First-principles data

With r2SCAN, we obtain for stranskiite (As2CuO8Zn2) (temperature: 300 K) a frequency at 50% cumulative lattice thermal conductivity of 58 cm-1 and a frequency at 90% cumulative lattice thermal conductivity of 158 cm-1. With r2SCAN, we obtain for aluminium sulphide (Cc) (temperature: 300 K) a frequency at 50% cumulative lattice thermal conductivity of 64 cm-1 and a frequency at 90% cumulative lattice thermal conductivity of 152 cm-1. Calculations on double perovskite Eu2HoO6Ta (temperature: 600 K) with r2SCAN yield a frequency at 50% cumulative lattice thermal conductivity of 51 cm-1 and a frequency at 90% cumulative lattice thermal conductivity of 169 cm-1. Calculations on SeTeW (P-6m2) (temperature: 600 K) with r2SCAN+rVV10 yield a frequency at 50% cumulative lattice thermal conductivity of 63 cm-1 and a frequency at 90% cumulative lattice thermal conductivity of 101 cm-1.